Calculated properties

Within r2SCAN+rVV10, a Pb-for-Ge substitution (Pb_Ge) in Ge4SeS3 (space group No. 2) (an ordered alloy, on the 2i site with 3 S neighbours at a mean 2.44 Å) is found to have a r_min(Pb–S), charge state q = 0 of 2.76 Å and an off-centre displacement of the Pb atom at charge 0 of 0.25 Å.